First-principles data

According to HSE12s, Pd2Co3Fe2 in C2/m, No. 12 has a net magnetization of 1.9 μB per atom.
At the PBEsol+SOC level, VCdBr4 in C2/m (spins up-up-down) shows a net magnetization of 0.2 μB per atom.
At the r²SCAN level, Np2KTe6 in Immm, No. 71 ((001) plane strained biaxially by +3%) shows a net magnetization of 0.8 μB per atom.
At the LDA level, CoRu7 in P-6m2, No. 187 shows a net magnetization of 0.1 μB per atom.
According to r²SCAN, Cu3Co4Fe in Pmmm, No. 47 ((100) plane strained biaxially by +3%) has a net magnetization of 1.3 μB per atom.
According to GGA-PBEsol, Ni3Co2Fe3Mn2 in P4/mmm, No. 123 has a net magnetization of 1.0 μB per atom.
According to r²SCAN, AlNiCoNb in P4/nmm, No. 129 (remark: doubtful) has a net magnetization of 0.4 μB per atom.
At the v2-sregTM level, V2TiReS8 in Pmm2 shows a net magnetization of 0.1 μB per atom.
At the SCAN level, Ta2CrGe3C6 in P3m1 shows a net magnetization of 0.2 μB per atom.
According to r²SCAN, Pd4NiIr in Amm2, No. 38 ((001) plane strained biaxially by +1.5%) has a net magnetization of 0.5 μB per atom.
At the r²SCAN level, GaCo3Mg2 in R-3m, No. 166 shows a net magnetization of 0.7 μB per atom.
According to mBEEF, IrLa6O12 in R-3, No. 148 (under biaxial strain of +3% in the (0001) plane, other dimensions fixed) has a net magnetization of 0.2 μB per atom.
According to r²SCAN, Cu5Ni6Rh in Immm, No. 71 has a net magnetization of 0.3 μB per atom.
According to LDA, AgNiCo8 in P3m1, No. 156 ((11-20) plane strained biaxially by +3%) has a net magnetization of 1.3 μB per atom.
At the GGA-PBEsol level, Cu5PtCo in Cm, No. 8 ((001) plane strained biaxially by +2%) shows a net magnetization of 0.2 μB per atom.
At the OFR2 level, Co3Ru4Mo in Cmm2, No. 35 (at 4.5 GPa) shows a net magnetization of 0.3 μB per atom.
According to LDA, manganese(II) telluride in P6_3/mmc, No. 194 ((0001) plane strained biaxially by +2%) has a net magnetization of 0.0 μB per atom.
According to r²SCAN, MnFe5CoNi in Immm (+3% biaxial strain in the (001) plane, other dimensions held) has a net magnetization of 2.4 μB per atom.
According to HSE06+D3(BJ), VSe5 in Cmcm (spins alternating (001) planes) has a net magnetization of 0.0 μB per atom.
At the BEEF-vdW level, Fe2MnSi3 in Cmmm, No. 65 shows a net magnetization of 0.7 μB per atom.
According to LAK, CrCsSO6 in P312, No. 149 (using the CsMoSO6 cell parameters) has a net magnetization of 0.1 μB per atom.
According to r2SCAN-L, Cd3Ir4Fe in P4/mmm, No. 123 has a net magnetization of 0.5 μB per atom.
According to GGA-PBEsol, VBa2O3 in C2/m, No. 12 has a net magnetization of 0.0 μB per atom.
At the GGA-PBEsol level, Ni6Co2FeMn3 in Pmm2, No. 25 shows a net magnetization of 1.3 μB per atom.